First-principles data

- Li6Hf2Zr5TiNi8In6Pb2 (space group Cm): HSE06 calculated minimum direct band gap 0.65 eV, crystal density 8.44 g/cm³, formation energy with respect to competing phases 43 meV atom⁻¹
- HfAu4 (space group I4/m): PBEsol formation energy -0.4 eV/atom
- hexagonal antiperovskite Ba3BiN: r2SCAN+rVV10 formation energy -1.1 eV/atom
- RhSn(10-10) surface (space group P-62m): PBEsol work function Φ 4.3 eV
- corrosive sublimate (HgCl2) (space group Cmce): HSE06 calculated bandgap 4.1 eV [lab value: HgCl2 (Pnma): band gap 4.4 eV]
- LaBeSi (space group P63/mmc), (10-11) surface: r²SCAN work function Φ 3.0 eV
- CoSn-type PtTl(10-13) surface: r²SCAN surface energy per unit area 0.7 J/m²
- Co2AlSi2 (space group P-3m1): r²SCAN shear modulus μ 113 GPa, Young modulus 285 GPa
- rhenium monosilicide (ReSi) (space group P-6m2): r²SCAN crystal density 12.53 g/cm³, formation energy with respect to competing phases 142 meV atom⁻¹, E_coh per atom 6.31 eV/atom, total DOS at the Fermi energy 0.25 per eV per atom [lab value: ReSi (P213): density 13.04 g/cm³ (X-ray)]
- NbV2 (space group Fd-3m), spin-orbit: if heavy: r²SCAN logarithmic average phonon frequency ω_log in r2SCAN, including any spin-orbit correction 18.4 meV, clean-limit London penetration depth (r2SCAN, with any spin-orbit correction) 90 nm, r2SCAN superconducting coherence length in the clean limit, including any spin-orbit correction 5 nm, superconducting gap variation across the Fermi surface (r2SCAN, SOC-corrected where applicable) 32 %, product λ⟨ω²⟩ of EPC constant and mean square phonon frequency in r2SCAN, with any SOC correction 629 meV², thermodynamic critical magnetic field at 0 K 526 mT
- HgSe3 (space group C2): HSE06 calculated bandgap 1.7 eV
- LiCu12Al16 (space group I-43m): PBEsol ρ × λ 14.1 10⁻¹⁶ Ω m², best-axis resistivity scaling figure of merit ρ0 × λ 14.1 10⁻¹⁶ Ω m², resistivity × electron MFP, worst axis 14.1 10⁻¹⁶ Ω m², spin polarization of the current (negative for minority spin) 0.00 %
- In2ThO4 (space group P4/mmm), temperature: 300, mass of: Th, mass: 115.0: Boltzmann equation in r2SCAN, with Th's mass set to 115 directionally averaged κL at 300 K from the r2SCAN phonon BTE with one element's mass altered 11.99 W/m-K, largest eigenvalue of κ_lat (r2SCAN, phonon BTE, T = 300 K, one element's mass altered) 13.32 W/m-K, κ_lat along the lowest-conductivity axis (T = 300 K, BTE, r²SCAN, mass of one atomic species changed) 9.32 W/m-K, r2SCAN-BTE phonon thermal conductivity anisotropy factor (highest/lowest direction) at 300 K after changing the atomic mass of one element 1.43, isotopically pure average lattice thermal conductivity at 300 K (r2SCAN, BTE, one element's mass changed) 11.99 W/m-K, mean phonon Γ/ω at 300 K (r2SCAN BTE, atomic mass of one species altered) 2.97 %
- triplatinum tetroxide (Pt3O4) (space group Pm-3n): r2SCAN, intrinsic part, bands filled at 300 K unconventional spin Hall conductivity (r²SCAN, spin polarisation along the spin flow) 0 ħ/e S/cm, spin Hall conductivity σSH from the r2SCAN meta-GGA 226 ħ/e S/cm
- Ti2InN(10-14) surface (space group R-3m): r²SCAN surface energy per unit area 1.2 J/m²
- RuTe2 (space group P-31m): r²SCAN formation energy -0.3 eV/atom [lab value: RuTe2 (pyrite type, Pa-3): formation enthalpy -179 kJ/mol (298 K)]
- La3Mg (space group Pm-3m): r²SCAN crystal density 5.41 g/cm³, formation energy with respect to competing phases 28 meV atom⁻¹, E_coh per atom 3.41 eV/atom, total DOS at the Fermi energy 1.22 per eV per atom
- Fe11Co5 (space group P4/mmm): r²SCAN atomic volume 11 Å3/atom
- MgNiMnF6 (space group Pna21): r2SCAN+U (remark: without scattering by spins) κL along a at 300 K (BTE, r2SCAN+U) 5.73 W/m-K, r2SCAN+U phonon thermal conductivity in the b direction at 300 K from the Boltzmann transport equation 5.37 W/m-K, r²SCAN+U Boltzmann transport lattice thermal conductivity κ_lat along [001] at 300 K 4.14 W/m-K, phonon thermal conductivity κph in the direction where it is highest, from the Boltzmann equation with r2SCAN+U at 300 K 5.73 W/m-K, orientation-averaged κph at 300 K with all elements monoisotopic (Boltzmann transport, r2SCAN with a Hubbard U correction) 5.12 W/m-K
- Mg4RhPd (space group F-43m): r²SCAN ρ(300 K) for 8 nm × 8 nm wire (r2SCAN, SOC-corrected where applicable) 37.3 uOhm cm, τ_Drude(300 K) 30.2 fs, ρph(77 K) from Ziman's formula (r2SCAN, with any SOC correction) 2.43 uOhm cm, Drude plasma frequency calculated with r2SCAN 3.20 eV, relative increase in electron-phonon resistivity with temperature at 300 K in r²SCAN (spin-orbit correction included, if any) 0.368 % per K, ρ_max/ρ_min over directions (r2SCAN, SOC-corrected where applicable) 1.00
- Ru3Ir (space group P63/mmc): r²SCAN bulk modulus B 353 GPa
- Mg2BeSi3P6(105) surface (space group I-42d): r²SCAN (remark: may be polar) surface energy per unit area 1.0 J/m²
- K2SrSnSeS3 (space group Cc): r²SCAN formation energy -1.4 eV/atom
- CaZr2O5 (space group P21/c): r2SCAN with independent particles and HSE06's gap, where absorption reaches 1 per μm (remark: 0.41 eV above the gap) optical absorption edge taken at α = 1 μm⁻¹ 5.37 eV
- Al2GeO5 (space group C2/c): HSE06 atomic volume 9 Å3/atom
- MgMnF6 (space group R-3): r2SCAN+U crystal density 3.43 g/cm³, formation energy with respect to competing phases -85 meV atom⁻¹ [lab value: density 3.39 g/cm³ (LiSbF6 type, X-ray density)]
- Mg5HgSi (space group P4/mmm): r2SCAN, for the best-conducting or the mean polarisation (remark: above a zero of ε1 at 1.23 eV that is too damped to count) lowest plasmon energy (best-conducting or mean polarization) 11.55 eV
- FeWN2 (space group P63/mmc): r²SCAN formation energy -0.3 eV/atom
- LiMg2AuAs2 (space group I-42d), (112) surface: r²SCAN surface energy per unit area 0.5 J/m²
- Mg3GeN (space group Pm-3m): r²SCAN bulk modulus B 87 GPa
- Zn19Ta14Te18S4 (space group P-4m2): r²SCAN calculated bandgap 0.0 eV
- TlGaSi2O6 (space group P1), (10-1) surface: r²SCAN (remark: may be polar) surface energy per unit area 1.3 J/m²